C at the Σ3 (111)[1-10] symmetric tilt grain boundary in bcc Mo, most stable site, one solute atom per 0.69 nm² by DFT-r2SCAN => shortest C-Mo distance from the solute 2.11 Å, Bader charge of the C solute -1.49 e, Voronoi volume of the C solute 10.4 Å³